Within r2SCAN+rVV10, the band of the antisymmetric Mo-O stretch of O bonded to Mo (one mode per cell) at the reacting site before the step O-MoO2Cl* + H2O → O-MoO2(OH)* + HCl (earlier: MoO2Cl2 binds at O-H and loses Cl as HCl) on amorphous InGaZnO₄ with 6.9 OH/nm² (A_cell = 1.2 nm²) (remark: such values missed their lab check in r2SCAN+rVV10; one small patch, and a learned potential made the glass) is found to have a harmonic wavenumber of 936 cm-1 and a harmonic wavenumber with D in place of H of 933 cm-1.
An O atom (bonded to 2 In and 2 Zn at 1.98 to 2.18 Å) in amorphous In-Ga-Zn oxide (In:Ga:Zn = 3:1:1) (defect-free, quenched sample 8) was studied in r²SCAN (remark: such values missed their lab check; a learned potential made the glass), where its quadrupole coupling C_Q of ¹⁷O equals 1.85 MHz and its field-gradient asymmetry η equals 0.55.
Within HSE06 on r2SCAN geometries, an In atom (bonded to 5 O at 2.12 to 2.25 Å) in amorphous phase of In-Ga-Zn-O with 10:1:1 cation stoichiometry (quenched sample no. 5, free of defects) (remark: such values missed their lab check, which had only other elements; a learned potential made the glass) is found to have a quadrupole coupling C_Q of ¹¹⁵In of -146 MHz.
O2 adsorbed on fluorinated anatase TiO2(001), with 4.7 terminal F per nm² (coverage 0.78 per nm², intact) was studied in RPBE-D3//r2SCAN+rVV10 (remark: not checked against measurements; the real surface's reconstruction is left out), where its adsorption energy (negative if bound) equals -0.11 eV.
a shorted capacitor of wurtzite Al0.67Sc0.33N (0001) between Mo(110) electrodes (8 cation planes thick, ordered alloy with zigzag chains of the rarer cation, bcc Mo strained to fit the film, abrupt single-domain model, with 1/3 N removed and 1/3 O added for each outermost cation at its top interface) was studied in TASK on r2SCAN+rVV10 geometries (remark: not checked against measurements), where its difference between the polarities in the two interfaces' mean electron barrier (polarized up minus down) equals -0.33 eV.
A Zn atom (neighbours O at 1.95, 1.98 and 1.99 Å; H at 1.74 Å; nearest metal Zn at 2.75 Å; 1.74 Å from the defect) at an O vacancy holding one H (charge +1; as H on metal; the missing O was bonded to 3 In and 1 Zn; nearest metals Zn at 2.0 Å, In at 2.3 Å, In at 2.4 Å, In at 2.8 Å and In at 2.8 Å) in amorphous phase of In-Ga-Zn-O with 5:1:6 cation stoichiometry was studied in HSE06 ΔSCF on r2SCAN geometries (remark: not checked against measurements; a learned potential made the glass; without the cell's charged background, about 0.2 eV higher per unit of positive charge), where its core-level Zn 2p binding-energy shift (relative to its element's mean in the defect-free film) equals 0.42 eV.
Within DD-PBE0 on HSE06 geometries, an Al-on-Ge substitution neighboring an Al-on-Ge substitution (Al_{Ge}–Al_{Ge}) in alpha-quartz GeO₂ in P3₁21 (charge -1, spin 1/2, about C1 symmetry, nucleus: Ge with 4 O at 1.70 to 1.75 Å, 3.66 Å from the atom with the most spin) (remark: the isotropic part lacks core polarization) is found to have an isotropic ⁷³Ge hyperfine coupling a of 0.79 MHz and an axial ⁷³Ge hyperfine coupling b (A∥ = a + 2b) of -0.07 MHz.
C on O's site in HfZrO4 in Pc (on the O site with 2 Hf + 2 Zr neighbours at a mean 2.19 Å, net spin 0 μB at charge +2 and 1 μB at charge +1, in a metastable form at charge +1) was studied in HISS (remark: it has rearranged away from the named sites; one charge is never the lowest (negative U); the host also self-traps holes; such values missed their lab check), where its vertical emission energy if radiative (hole capture at charge +1) equals 3.89 eV and its vertical photoionization energy (hole release from charge +2) equals 6.18 eV.